{"compound": "NbP", "space_group": "I41md", "method": "PET-OMat-S (machine-learned potential)", "lowest optical phonon at the zone centre (negative if imaginary) [cm⁻¹]": 177.6}
{"compound": "alpha-CdSO4", "method": "PBE", "lowest optical phonon at the zone centre (negative if imaginary) [cm⁻¹]": 62.44}
{"compound": "TiSi2O6", "space_group": "C222", "system": "at p = 2 GPa", "method": "rigid-ion Morse (force field)", "lowest optical phonon at the zone centre (negative if imaginary) [cm⁻¹]": -86.42}
{"compound": "ScGaN2", "space_group": "R-3m", "method": "PBE", "lowest optical phonon at the zone centre (negative if imaginary) [cm⁻¹]": 124.5, "mean electronic relative permittivity": 9.079, "long-wavelength refractive index (mean over directions)": 3.013, "birefringence (extraordinary less ordinary index)": -0.057}
{"compound": "LiPdGa2", "space_group": "Fm-3m", "system": "+2.4% isotropic strain within the (001) plane", "method": "PBEsol", "lowest optical phonon at the zone centre (negative if imaginary) [cm⁻¹]": 138.6}
{"compound": "ScGa2N3", "space_group": "P3m1", "method": "PET-OMat-S (machine-learned potential)", "lowest optical phonon at the zone centre (negative if imaginary) [cm⁻¹]": 103.3}
{"compound": "PbHfO2S", "space_group": "P4/mmm", "system": "at p = 3 GPa", "method": "PET-OMat-S (machine-learned potential)", "lowest optical phonon at the zone centre (negative if imaginary) [cm⁻¹]": -163.5}
{"compound": "Pt3Zn3Ga2", "space_group": "Pm", "method": "PET-OMat-S (machine-learned potential)", "lowest optical phonon at the zone centre (negative if imaginary) [cm⁻¹]": 45.59}
{"compound": "InN", "space_group": "F-43m", "system": "+2% biaxial strain in the (111) plane", "method": "PET-MAD-S 1.6 (machine-learned potential)", "lowest optical phonon at the zone centre (negative if imaginary) [cm⁻¹]": 434.9}
{"compound": "β-Sn", "space_group": "I41/amd", "system": "-1.6% uniaxial strain along [110]", "method": "PBE", "lowest optical phonon at the zone centre (negative if imaginary) [cm⁻¹]": 44.16}
{"compound": "La2SSe2", "space_group": "P-6m2", "system": "+1.2% biaxial strain in the (10-10) plane", "method": "PBE", "lowest optical phonon at the zone centre (negative if imaginary) [cm⁻¹]": -57.25}
{"compound": "Y3Sc4InN8", "space_group": "Pmmm", "method": "PET-OMat-S (machine-learned potential)", "lowest optical phonon at the zone centre (negative if imaginary) [cm⁻¹]": 46.36}
{"compound": "TaRhCo2", "space_group": "P4/mmm", "method": "PBEsol", "lowest optical phonon at the zone centre (negative if imaginary) [cm⁻¹]": 139.0}
{"compound": "ordered Zr0.5Ti0.5O2", "space_group": "I-4m2", "system": "-1% isotropic strain within the (001) plane", "measured": "Zr0.5Ti0.5O2 (Pbcn): refractive index 2.2 (film, at 500 nm)", "method": "r2SCAN", "lowest optical phonon at the zone centre (negative if imaginary) [cm⁻¹]": -108.3, "mean electronic relative permittivity": 5.062, "long-wavelength refractive index (mean over directions)": 2.250, "birefringence (extraordinary less ordinary index)": -0.135}
{"compound": "SrCd2As2", "space_group": "P-3m1", "system": "+3% [1-100] uniaxial strain", "method": "PBEsol", "lowest optical phonon at the zone centre (negative if imaginary) [cm⁻¹]": 59.06}
{"compound": "anatase HfO2", "space_group": "I41/amd", "system": "+1% biaxial strain in the (001) plane", "method": "vdW-DF", "lowest optical phonon at the zone centre (negative if imaginary) [cm⁻¹]": 108.5}
{"compound": "BaCaTi2O6", "space_group": "P4mm", "method": "rigid-ion Morse (force field)", "remark": "doubtful", "lowest optical phonon at the zone centre (negative if imaginary) [cm⁻¹]": 101.5}
{"compound": "B2 NiAl", "system": "+1.6% isotropic strain within the (111) plane", "method": "EAM (force field)", "lowest optical phonon at the zone centre (negative if imaginary) [cm⁻¹]": 302.0}
{"compound": "Cu2O", "space_group": "Pn-3m", "method": "LDA", "lowest optical phonon at the zone centre (negative if imaginary) [cm⁻¹]": 53.16}
{"compound": "HfNbC2", "space_group": "P-6m2", "method": "PET-OMat-S (machine-learned potential)", "lowest optical phonon at the zone centre (negative if imaginary) [cm⁻¹]": 99.09}
{"compound": "TaSi2", "space_group": "P6_222", "system": "fixed TaGe2 cell", "method": "PBEsol", "lowest optical phonon at the zone centre (negative if imaginary) [cm⁻¹]": 95.32}
{"compound": "Y2GeSnO7", "space_group": "Cm", "method": "PBE", "lowest optical phonon at the zone centre (negative if imaginary) [cm⁻¹]": 80.48}
{"compound": "VIr2NbO8", "space_group": "Imm2", "method": "MACE-MPA-0 (machine-learned potential)", "remark": "doubtful: it relaxed to a cell whose proportions differ from the given one's by over 8%", "lowest optical phonon at the zone centre (negative if imaginary) [cm⁻¹]": 58.06}
{"compound": "3R-MoS2", "space_group": "R3m", "system": "-0.75% biaxial strain in the (0001) plane", "method": "PBE+D3(BJ)", "lowest optical phonon at the zone centre (negative if imaginary) [cm⁻¹]": 288.1}